formula & case & method & remark & reactive adsorption energy relative to the gas-phase molecule (negative = exothermic) [eV] \\
\hline
Sn(NMe2)4 adsorbed on aminated monoclinic HfO2(001), with 3.8 bridging NH2 and 3.8 bridging OH per nm² & coverage 0.95 per nm², reacted: SnC8H25N4 (with H from the surface, on Hf and N) & ωB97M-V//r²SCAN+rVV10 & not checked against measurements; the surface is metastable, as it has a lower form; other products may be lower & -1.62 \\
MoCl$_{5}$/wurtzite ZnO(10-10) adsorption system, fluorinated surface with 11.9 fluorine atoms/nm² & coverage 0.75 per nm², reacted: split into MoCl4 (on O and Zn) and Cl (on Zn), 1 Mo-Cl bond opened & RPBE-D3//r²SCAN+rVV10 & not checked against measurements; the surface is metastable, as it has a lower form; other products may be lower & -2.13 \\